First-principles data

Q: What does r2SCAN meta-GGA give for a neutral tin antisite on the selenium site (SnSe) (next to 3 Ge and 3 Sn) in Ge4 Se2 Sn3 Te5 (Cm) (42-atom cell, μ_i = μ_i(pure element))?
A: The defect formation energy is 1.56 eV.